Computed values

## K3Cu3Ta2Se8 (C2/c)
r²SCAN+rVV10 results
field gradient Vzz (Ta): 7.83 ×10²¹ V/m²
field gradient's asymmetry (Ta): 1
quadrupole coupling size (Ta): 601 MHz
highest NQR line (Ta): 115 MHz

## SnF3 (C2/c)
r2SCAN results
elastic constant (C11): 42.5 GPa
elastic constant (C12): 1.8 GPa
elastic constant (C13): 4.3 GPa
elastic constant (C22): 32.8 GPa
elastic constant (C23): 12.0 GPa
elastic constant (C33): 24.8 GPa

## GaRhYLa (Amm2)
r2SCAN results
electrons per atom (filled shells, Rh 4d): 8.3
band centre from the Fermi level (filled shells, Rh 4d): -2.56 eV
electrons per atom (filled shells, Ga 4s): 1.2
band centre from the Fermi level (filled shells, Ga 4s): -6.43 eV
electrons per atom (filled shells, Ga 4p): 2.4
band centre from the Fermi level (filled shells, Ga 4p): -1.79 eV

## C-type vanadium(III) metaphosphate (Cc)
r²SCAN+U results
electrons per atom (filled shells, V 3d): 3.0
band centre from the valence band top (filled shells, V 3d): -2.26 eV
electrons per atom (filled shells, P 3p): 1.0
band centre from the valence band top (filled shells, P 3p): -7.16 eV
electrons per atom (filled shells, O 2p): 4.8
band centre from the valence band top (filled shells, O 2p): -4.71 eV

## Ga4AuIrY2 (Amm2)
r2SCAN results
volume: 19 Å³ per atom

## Sn2ZnNi9 (P4/mmm)
r2SCAN results
bulk modulus: 188 GPa

## Tl2FeF5 (P4/mmm)
r²SCAN+U results
hole mass (in the ab plane): 2.2 m_e
hole mass (along c): 0.52 m_e

## BiY6O12 (R-3)
r2SCAN results
largest spin moment within a sphere: 0.40 μB

## Cu3Ir2Sc4 (P-3m1)
r2SCAN results
interband ε2 (3 eV): 12
interband ε2 (5 eV): 12

## Al2ZnAu4Y (R-3m)
r2SCAN results
interband ε2 (3 eV): 11
interband ε2 (5 eV): 5.5

## Sr5SiSb2 (Pnma), 121Sb Mössbauer spectrum
r²SCAN+rVV10 results
isomer shift against InSb (Sb): 1.40 mm/s
quadrupole coupling (Sb): -2.08 mm/s
field gradient Vzz (Sb): 4.74 ×10²¹ V/m²
field gradient's asymmetry (Sb): 0.92

## CsSb2S4 (P-1)
r²SCAN+rVV10 results
electrons per atom (filled shells, Cs 5p): 6.0
band centre from the valence band top (filled shells, Cs 5p): -8.01 eV
electrons per atom (filled shells, Sb 5s): 1.8
band centre from the valence band top (filled shells, Sb 5s): -8.39 eV
electrons per atom (filled shells, Sb 5p): 2.5
electrons per atom (filled shells, S 3p): 4.6